DFT results

Compound; Space group; Case; Theory; Remark; Result
BaTiO3 (perovskite, 8 f.u. cell, 1 Sr in place of Ba, 1 Hf in place of Ti); -; 1 SQS cell, stress = 0; PBEsol; not checked against measurements; energy relative to 0.875 perovskite BaTiO3 + 0.125 perovskite SrHfO3 2.1 meV per formula unit
reaction SiI3OCH(CH2N(CH3)2)(CH3)* → dmap* + SiI3* on Ni/Si-terminated NiSi(010) (axes b < a < c); -; dmap: 1-dimethylamino-2-propoxide; harmonic transition-state theory on r2SCAN+rVV10//rev-vdW-DF2; "the same calculation in rev-vdW-DF2 missed its lab check on barriers; the surface itself rearranges; the path may rise further; it probably has a faster way to split; only an estimate, as no saddle converged"; "log10 of the forward rate constant in s⁻¹ (200 °C) 9.7; log10 of the forward rate constant in s⁻¹ (300 °C) 10.3; log10 of the forward rate constant in s⁻¹ (400 °C) 10.7"
HfZrO4; Pc; La on Hf's site next to W on Hf's site, polar orthorhombic phase, Hf and Zr in alternate (001) planes, charge -2, spin 3/2, about C1 symmetry, nucleus: Zr with 7 O at 2.05 to 2.31 Å, 3.46 Å from the atom with the most spin; PBEsol on HSE06 geometries; -; net spin on the atom (in its Voronoi cell) 0.023 electrons
4H-SiC; -; Sc_Si–Be_Si, 4H polytype, charge -1, on the Si site with 4 C at 1.88 to 1.89 Å, atom: Sc with 5 C at 2.10 to 2.91 Å, part of the defect; r2SCAN ΔSCF; "such values missed their lab check, which had only other elements; HSE06 may give another structure"; "core-level Sc 2p binding-energy shift (relative to Sc on Si's site at charge -1) 0.76 eV; initial-state part of the Sc 2p shift (relative to Sc on Si's site at charge -1) 0.94 eV; final-state (screening) part of the Sc 2p shift (relative to Sc on Si's site at charge -1) -0.18 eV"
bare TiN(100); -; one impact of a neutral 25 eV F atom, incident along the normal, on a line that passes 1.08 Å from N at the top and 1.12 Å from Ti 0.2 Å below the top, slab at 0 K; r2SCAN; "not checked against measurements; one trajectory, not a mean"; lasting energy change (of the relaxed slab holding the F and whatever left it, at rest, over the untouched slab and the free projectile) -5.39 eV
CH3 ligand loss from adsorbed Al(Me-amd)(CH3) on Cu(111), giving adsorbed Al(Me-amd) and adsorbed CH3; -; Me-amd: N,N'-dimethylacetamidinate; r2SCAN+rVV10//rev-vdW-DF2; the same calculation in rev-vdW-DF2 missed its lab check; activation barrier from the adsorbed reactant 0.87 eV
m-HfO2; -; Nb_Hf–Ca_Hf, defect charge -2, electron spin 1/2, point symmetry ~C1; PBEsol on HSE06 geometries; -; "net spin on all the Ca atoms 0.00 electrons; net spin on all the Hf atoms 0.10 electrons; net spin on all the Nb atoms 0.66 electrons; net spin on all the O atoms 0.24 electrons"
the reaction chd* → cyclo[CH2CHCHCHCHCH]* + H* on Ru(0001) precovered with 1.9 (Cp) per nm²; -; 1.59 nm² cell, chd: 1,3-cyclohexadiene; harmonic transition-state theory on rev-vdW-DF2; "this method missed its lab check on clean surfaces' barriers; any barrier to entering the layer is left out; may be too fast, as any rise to the separated fragments isn't counted"; log10 of the reaction probability per collision from the gas (300 °C, if the layer doesn't block it) 0.0
GeSe2 with an amorphous structure; -; reaction Ge-Se + HBr → Ge-Br + H-Se of one molecule with one Ge-Se bond, attack at the Ge of one GeSe4 unit, 2.36 Å bond taken as typical, leaving Se shared by 2 Ge with a bridging angle of 102°; r2SCAN+rVV10; "barely checked against measurements; a learned potential made the glass; probably about 0.2 eV too low, to judge by coupled cluster on molecules"; "transition-state energy (relative to the free gas and the empty glass) 1.06 eV; activation barrier (from the molecule's lowest state beside the bond) 0.44 eV"
zinc-blende CdS; F-43m; Ar_i defect, using elemental reference phases for the atomic chemical potentials; HSE06; "a lower state may be missing; not checked against measurements"; "formation energy with Fermi level in mid gap 3.11 eV; most stable charge with Fermi level in mid gap 0.00 e; formation energy with Fermi level at valence band top (charge 0) 3.11 eV"
slab model of the orthorhombic Pca21 ZrO2 (101) surface (free-standing, 8 cation layers); -; top and bottom surfaces each with 1 NH replacing oxygen per 37 Å² cell, polar direction c; PBEsol on r2SCAN+rVV10 geometries; "not checked against measurements; includes the effect of the field from its faces' net charge; the bare film is only metastable; it may have no barrier to the lower form; only metastable"; energy change from the bare film (per O replaced by NH, taking up NH3 and giving off H2O, negative if favorable) 0.829 eV
Ni3Al; Pm-3m; I_i defect, energetically most favorable site, gaseous I2 as the I reservoir; PBEsol on rescaled r2SCAN geometries; "not checked against measurements; run without spin, though r2SCAN would give the crystal moments; the lowest interstitial has a host atom off its site, which may take a high barrier to reach; in the undisturbed crystal it would dissolve less, bind to vacancies much more strongly and perhaps move faster; the small cell strains the interstitial, raising its energy"; "solution energy (without zero-point energy) 5.78 eV; solution energy (with zero-point energy from r2SCAN) 5.81 eV"